Computed values

Q: What does PBEsol ΔSCF on r²SCAN+rVV10 geometries give for a Cl atom (in Cl2HMoOS; bonded to Mo; one of 2 alike) of the adsorbed product of the step O-MoOCl3* + H2S → O-MoOCl2(SH)* + HCl (earlier: MoOCl4 binds at O-H and loses Cl as HCl) on (101) face of alpha-cristobalite SiO2 carrying 4.9 hydroxyls per square nanometre as single silanols (at a coverage of 0.61/nm²) (remark: not checked against measurements; the product may have lower forms)?
A: The core-level Cl 2p3/2 binding-energy shift (relative to Cl bonded to Mo in gaseous MoOCl4) is -0.72 eV.